Calculations on a neutral vacant tin site in tetragonal SnAg3 [No. 139] (32-atom supercell) with r²SCAN yield a mean outward shift of the defect site's first shell of neighbours of -0.059 Å and a largest shift of a host atom of 0.124 Å.
With r²SCAN, we obtain for a neutral vacant rhodium site in tetragonal PtRh2Mg [No. 123] (32-atom supercell) a mean outward shift of the defect site's first shell of neighbours of -0.020 Å and a largest shift of a host atom of 0.101 Å.
With r²SCAN, we obtain for a neutral vacant cobalt site (next to 4 Ag, 6 Co and 2 Ni) in monoclinic AgNi3Co4 [No. 10] (32-atom supercell) a mean outward shift of the defect site's first shell of neighbours of -0.006 Å and a largest shift of a host atom of 0.164 Å.
Calculations on a neutral vacant gallium site in rhombohedral GaCu2RuSc4 [No. 166] (32-atom supercell) with r²SCAN yield a mean outward shift of the defect site's first shell of neighbours of -0.006 Å and a largest shift of a host atom of 0.086 Å.
With r²SCAN, we obtain for a neutral As vacancy in SrAsH [R3m] (36-atom cell) a mean outward shift of the defect site's first shell of neighbours of -1.435 Å and a largest shift of a host atom of 1.435 Å.
Calculations on a neutral iron-on-aluminum antisite defect (site 2 of 2) in tetragonal Al3FeSc12 [No. 123] (32-atom supercell) with r²SCAN yield a mean outward shift of the defect site's first shell of neighbours of -0.045 Å and a largest shift of a host atom of 0.092 Å.
Calculations on a neutral vacant manganese site in rhombohedral Co3MnHf2 [No. 166] (24-atom supercell) with PBEsol yield a mean outward shift of the defect site's first shell of neighbours of -0.018 Å and a largest shift of a host atom of 0.029 Å.
With r²SCAN, we obtain for a neutral zinc-on-cadmium antisite defect (next to 4 Se) in monoclinic Zn2Cd3SSe4 [No. 8] (30-atom supercell) a mean outward shift of the defect site's first shell of neighbours of -0.156 Å and a largest shift of a host atom of 0.214 Å.
With r²SCAN, we obtain for a neutral aluminum-on-tantalum antisite defect (next to 3 Al, 3 Fe, 9 Mn and 1 Ta) in trigonal AlFeMn7Ta3 [No. 156] (36-atom supercell) a mean outward shift of the defect site's first shell of neighbours of -0.018 Å and a largest shift of a host atom of 0.041 Å.
Calculations on a neutral vacant molybdenum site (next to 6 Al and 8 Mo) in tetragonal Al3Mo4 [No. 139] (35-atom supercell) with r²SCAN yield a mean outward shift of the defect site's first shell of neighbours of -0.038 Å and a largest shift of a host atom of 0.132 Å.
Calculations on a neutral indium-on-antimony antisite defect (site 3 of 4) in orthorhombic Ga3In2AsSb4 [No. 44] (30-atom supercell) with r²SCAN yield a mean outward shift of the defect site's first shell of neighbours of -0.023 Å and a largest shift of a host atom of 0.155 Å.
Calculations on a neutral vacant silicon site (site 1 of 2) in orthorhombic Ni3RuSi8 [No. 69] (24-atom supercell) with r²SCAN yield a mean outward shift of the defect site's first shell of neighbours of -0.009 Å and a largest shift of a host atom of 0.090 Å.
With r²SCAN, we obtain for a neutral Co vacancy in WCo2Ni [P4/mmm] (32-atom cell) a mean outward shift of the defect site's first shell of neighbours of -0.018 Å and a largest shift of a host atom of 0.086 Å.
Calculations on a neutral copper-on-palladium antisite defect in trigonal Sn2CuPd [No. 164] (36-atom supercell) with r²SCAN yield a mean outward shift of the defect site's first shell of neighbours of -0.027 Å and a largest shift of a host atom of 0.076 Å.
With PBEsol, we obtain for a neutral gold-on-indium antisite defect in monoclinic In2CuAu7Sb2 [No. 12] (24-atom supercell) a mean outward shift of the defect site's first shell of neighbours of -0.002 Å and a largest shift of a host atom of 0.063 Å.
Calculations on a neutral phosphorus-on-arsenic antisite defect (site 4 of 5) in triclinic GaIn7P3As5 [No. 1] (32-atom supercell) with r²SCAN yield a mean outward shift of the defect site's first shell of neighbours of -0.061 Å and a largest shift of a host atom of 0.071 Å.